Computed values

formula  case  functional  remark  result
clean W(110)  reaction C11H19O2* + H2 → Hthd + H* at a full inhibitor layer of 2,2,6,6-tetramethyl-3,5-heptanedione (enol) (bound by Hthd → C11H19O2* + ½ H2; 1.3 per nm²), 1.48 nm² periodic slab model  optB88-vdW//r2SCAN+rVV10  r2SCAN+rVV10 missed its lab check on layers' densities and losses  activation energy from the adsorbed state 0.81 eV; transition-state energy referenced to the reactants at infinite separation 0.68 eV; largest on-path barrier, referenced to a local minimum along the path 1.86 eV; final-state energy with products adsorbed, relative to reactants at infinite separation 0.22 eV; E(separated products) − E(separated reactants) 2.74 eV; by-product desorption energy 2.51 eV
clean Ru(0001)  reaction [C2H3O2]* + CoCp(CO)2 → [C2H3O2]Co(C5H5)(CO)* + CO (CoCp(CO)2 = dicarbonyl(cyclopentadienyl)cobalt) at a full inhibitor layer of acetic acid (bound by AcOH → C2H3O2* + ½ H2; 7.6 per nm²), less one molecule per cell,, 1.57 nm² periodic slab model  optB88-vdW//r2SCAN+rVV10  not checked against measurements  final-state energy with products adsorbed, relative to reactants at infinite separation 1.46 eV
bare Cu(111)  reaction [C3H2N2]H* + HfCl4 → [C3H2N2]HfCl3* + HCl at a full inhibitor layer of imidazole (bound by imidazole → C3H3N2* + ½ H2; 6.1 per nm²), 1.48 nm² cell, gas at 10 Pa  transition-state theory on r2SCAN+rVV10  not checked against measurements; with estimated vibrations  log₁₀ of the net reaction rate per surface site (s⁻¹) at 150 °C, side reactions ignored -21.8; log₁₀ of the net reaction rate per surface site (s⁻¹) at 250 °C, side reactions ignored -17.7; log₁₀ of the net reaction rate per surface site (s⁻¹) at 350 °C, side reactions ignored -14.8
non-crystalline SiO2 with an areal fluorine density of 4.1 atoms nm⁻²  tetrakis(ethylmethylamido)hafnium adsorbed, 1.45 nm² periodic slab model  r2SCAN+rVV10  one patch of a glass that a learned potential made; the slab has a lower form  change in surface dipole moment per simulation cell upon adsorption (positive when its positive end faces outward) 0.84 e Å; zero-point vibrational energy correction to E_ads 0.14 eV; entropy change upon adsorption within the harmonic approximation, T = 250 °C, p = 1 bar -265 J/(mol K)
TiN(100) (clean surface)  reaction Si2Cl6 → SiCl3* + SiCl3* at a full inhibitor layer of butanethiol (bound by BuSH → C4H9S* + ½ H2; 5.6 per nm²), less one molecule per cell,, surface cell area 1.78 nm², p = 10 Pa  transition-state theory on r2SCAN+rVV10  not checked against measurements; from a constrained structure, not a true saddle; the reference layer relaxed to a lower form; with estimated vibrations  log10(ν / s⁻¹) of the reaction out of the adsorbed state at 400 °C 11.8; lg(k/s⁻¹) for the reaction starting from the adsorbed state, 400 °C -14.2
amorphous Al2O3 with 7.2 OH/nm²  reaction C10H23OSi* + H2 → C10H24OSi + H* at a full inhibitor layer of (dimethylamino)dimethyl(octyl)silane (bound by SiMe2(nOct)(NMe2) + H* → SiC10H23* + C2H7N; 2.7 per nm²), 1.11 nm² periodic slab model  r2SCAN+rVV10  this method missed its lab check on layers' densities and losses; one patch of a glass that a learned potential made; the slab has a lower form  final-state energy with products adsorbed, relative to reactants at infinite separation 1.56 eV; E(separated products) − E(separated reactants) 2.58 eV; by-product desorption energy 1.02 eV
amorphous HfO2 with 6.7 OH per nm²  reaction O-H* + HfCp(OMe)3 → O-Hf(OMe)3* + CpH (HfCp(OMe)3 = (cyclopentadienyl)trimethoxohafnium) at a full inhibitor layer of (dimethylamino)trimethylsilane (bound by SiMe3(NMe2) + H* → SiC3H9* + C2H7N; 2.5 per nm²), 1.19 nm² cell  optB88-vdW//r2SCAN+rVV10  not checked against measurements; one patch of a glass that a learned potential made  transition-state energy referenced to the reactants at infinite separation 1.03 eV; activation energy from the adsorbed state 2.19 eV; ΔETS = ETS(with inhibitor) − ETS(without inhibitor), best site on each surface 2.67 eV; final-state energy with products adsorbed, relative to reactants at infinite separation 0.80 eV; E(separated products) − E(separated reactants) -0.81 eV
clean Rh(111)  reaction MoO2Cl2 → MoO2Cl* + Cl* at a full inhibitor layer of butanethiol (bound by BuSH → C4H9S* + ½ H2; 7.0 per nm²), less one molecule per cell,, 0.99 nm² periodic slab model  optB88-vdW//r2SCAN+rVV10  not checked against measurements; its electronic state is in doubt; r2SCAN+rVV10's magnetism here may be an artefact; the reference layer relaxed to a lower form  transition-state energy referenced to the reactants at infinite separation 1.19 eV; activation energy from the adsorbed state 2.00 eV; final-state energy with products adsorbed, relative to reactants at infinite separation 1.19 eV
Si(110) slab with one H adsorbed on each Si atom of the top layer  reaction Si-H* + MoCl5 → Si-Cl* + MoHCl4, surface cell area 1.25 nm², p = 10 Pa  transition-state theory on optB88-vdW//r2SCAN+rVV10  r2SCAN+rVV10 missed its lab check on sticking probabilities  log₁₀ of the net reaction rate per surface site (s⁻¹) at 150 °C, side reactions ignored -4.5; log₁₀ of the net reaction rate per surface site (s⁻¹) at 250 °C, side reactions ignored -3.7; log₁₀ of the net reaction rate per surface site (s⁻¹) at 350 °C, side reactions ignored -3.2; log₁₀ of the net reaction rate per surface site (s⁻¹) at 450 °C, side reactions ignored -2.8
β-Si3N4(0001) with Si-H and NH surface densities of 6.0 and 6.0 nm⁻²  reaction Si-H* + MoF6 → Si-F* + MoHF5, 1.50 nm² periodic slab model  r2SCAN+rVV10  -  length of the Si-F bond created by the reaction, measured in the product 1.60 angstrom
wurtzite-type CoO(0001) surface with a bridging OH coverage of 5.7 nm⁻² (model of the native oxide of Co)  reaction O-H* + Ru(tmm)(CO)3 → O-Ru(CO)3(tmm·H)* (Ru(tmm)(CO)3 = tricarbonyl(trimethylenemethane)ruthenium) at a full inhibitor layer of aniline (bound by aniline + OH* → C6H6N* + H2O; 3.6 per nm²), less one molecule per cell,, surface cell area 1.40 nm², p = 10 Pa  transition-state theory on optB88-vdW//r2SCAN+rVV10  not checked against measurements; a higher saddle may lie on the way; an unconfirmed saddle; this method nearly closes the oxide's gap; with estimated vibrations  lg(k/s⁻¹) for the reaction starting from the adsorbed state, 250 °C 4.8
clean Mo(110)  reaction ZnEt2 → ZnEt* + Et* (ZnEt2 = diethylzinc) at a full inhibitor layer of butanethiol (bound by BuSH → C4H9S* + ½ H2; 5.9 per nm²), surface cell area 1.54 nm², p = 10 Pa  transition-state theory on rev-vdW-DF2//r2SCAN+rVV10  not checked against measurements; from a constrained structure, not a true saddle; the inhibitors move aside, over an unknown barrier; the product can fall back, so it assumes a further step that takes 1 s; the top may be a constrained point on the way into the layer; with estimated vibrations  log₁₀ of the net reaction rate per surface site (s⁻¹) at 150 °C, side reactions ignored -21.2; log₁₀ of the net reaction rate per surface site (s⁻¹) at 250 °C, side reactions ignored -19.7; log₁₀ of the net reaction rate per surface site (s⁻¹) at 350 °C, side reactions ignored -18.7
bare C54-TiSi2(001)  reaction C5H4N* + H2O → pyridine + OH* at a full inhibitor layer of pyridine (bound by pyridine → C5H4N* + H*; 3.8 per nm²), 1.57 nm² cell  r2SCAN+rVV10  the slab has a lower form  Bader atomic charge of the Si atom taking part in the reaction, at the transition state -0.17 e; Bader atomic charge of the C atom taking part in the reaction, at the transition state -0.08 e; Bader atomic charge of the N atom taking part in the reaction, at the transition state -1.31 e; Bader atomic charge of the O atom taking part in the reaction, at the transition state -1.21 e; Bader atomic charge of the H atom taking part in the reaction, at the transition state 0.45 e
Si0.5Ge0.5(100) with OH on each dimer's Si and H on its Ge, on alternate sides of the row  MoO2Cl2 adsorbed, 1.22 nm² periodic slab model  rev-vdW-DF2//r2SCAN+rVV10  not checked against measurements; a lower, reacted state exists; one random arrangement of the alloy  adsorption energy of the intact molecule, negative when bound -0.77 eV
bare Co(0001)  bis(cyclopentadienyl)ruthenium adsorbed, 0.84 nm² cell  transition-state theory on r2SCAN+rVV10  crowded by its periodic images; the adsorbed molecule has a nearly broken bond  kB T² d ln k_des/dT for molecular desorption at 250 °C 1.53 eV; base-10 logarithm of the Arrhenius A factor for non-dissociative desorption in s⁻¹ at 250 °C 16.0; base-10 logarithm of the rate constant for desorption of the intact molecule in s⁻¹ at 150 °C -2.3; base-10 logarithm of the rate constant for desorption of the intact molecule in s⁻¹ at 250 °C 1.2; base-10 logarithm of the rate constant for desorption of the intact molecule in s⁻¹ at 350 °C 3.6; base-10 logarithm of the rate constant for desorption of the intact molecule in s⁻¹ at 450 °C 5.2